DFT results

A top Al atom (originally bonded to 3 O and 3 F) carrying 3 OH (the surface has 3 F fewer) on fluorinated α-Al2O3(0001), with 15.3 F per nm² (1.37 nm² cell) was studied in r2SCAN+rVV10, where its Bader charge of the Al atom equals 2.60 e, its total Bader charge of the ligands equals -2.55 e, its outward displacement of the Al atom equals 0.08 Å, its length of the Al atom's shortest bond to the surface equals 1.97 Å and its number of the Al atom's remaining bonds to the surface equals 3.
Within r2SCAN, the H_i–Ga_Si center in quartz (SiO2) (P3_221) (net magnetization 0 μB (q = 0), 1 μB (q = -1)) (remark: it has rearranged away from the named sites; one charge is never the lowest (negative U); such values missed their lab check) is found to have a relaxation energy (charge 0, from the geometry of charge -1) of 2.66 eV.
the second transition state in the aqueous cleavage of the Si-O bond of Si(NH2)2(OH)-OSiH3 (a cluster model of silicon oxynitride) by HF2⁻ (3 further explicit waters, etchant at 1 mol/L, associative path; at this point: Si-O forms) was studied in B3LYP-D4/C-PCM, where its Si-O distance (bond to the leaving group) equals 1.705 Å, its magnitude of the imaginary frequency equals 85 cm-1, its Si-O distance (forming bond) equals 2.520 Å and its angle between the forming bond and the bond to the leaving group equals 78 degrees.
the reaction dmap* → CH3N(CH3)CH2C(CH3)O* + H* on Ni/Si-terminated NiSi(010) (axes b < a < c) (dmap: 1-dimethylamino-2-propoxide) was studied in r2SCAN+rVV10//rev-vdW-DF2 (remark: the same calculation in rev-vdW-DF2 missed its lab check; the barrier may be too low, as DFT didn't follow the whole path), where its activation barrier from the adsorbed reactant equals 1.08 eV.
Within binary-encounter-Bethe (BEB) theory on Hartree-Fock orbitals with an ωB97M-V threshold, gaseous GeCl3(NHtBu) (name: (tert-butylamino)trichlorogermane) (remark: not checked against measurements) is found to have a peak total electron-impact ionization cross section of 23.7 Å² and an electron energy at the peak of the ionization cross section of 74 eV.
tetragonal P42/nmc HfO2 with La and W substituting 12.5% and 6.25% of the cations, respectively (zero pressure, one Hf26La4W2O64 SQS) was studied in r2SCAN+rVV10 (remark: this method missed its lab check; the tetragonal cell is distorted, and is tetragonal only on average), where its energy relative to the polar Pca21 phase equals -17.0 meV per formula unit.
Substitutional C (C_Al) in the off-centre configuration in Ru2Al3 (I4/mmm) (Al site, Wyckoff 4e) was studied in r2SCAN + defect scattering theory (remark: not checked against measurements), where its residual resistivity in the dilute limit (averaged over directions) equals 21.4 μΩ cm per at.%, its residual resistivity in the dilute limit (along a) equals 11.4 μΩ cm per at.% and its residual resistivity in the dilute limit (along c) equals 41.4 μΩ cm per at.%.
Within RPBE ΔSCF on r2SCAN+rVV10 geometries, a Cl atom (in ClMoO2; bonded to Mo) of reacted MoO2Cl2 (split into ClMoO2 (on Cu) and Cl (on Cu)) on bare (100)-oriented copper surface (surface concentration Γ = 0.99 nm⁻²) (remark: not checked against measurements; other products may be lower) is found to have a core-level Cl 2p3/2 binding-energy shift (relative to Cl bonded to Mo in gaseous MoO2Cl2, after adding the adsorbate-free surface's work function) of -3.40 eV.